Computed values

## near-interfacial H_i defect in an a-HfO2/a-In2O3 stack, site in a-In2O3 at 2.3 Å from interface no. 1, bound to 1 O in the +1 state and to 2 In in the -1 state
TASK results
remark: one site in one model; one charge is only metastable; includes a wider rearrangement of the stack; its depth differs with its charge; the same calculation in HSE06 missed its lab check
(+1/-1) charge transition level above the a-In2O3 VBM: 2.71 eV